Task: estimate the r²SCAN result for Cu3 Dy1 S3 [#148].
Answer: electron effective mass m* 0.79 m_e

Q: What does r²SCAN give for H8 Rb3 Tc1 [#121]?
A: The electron effective mass m* is 1.70 m_e.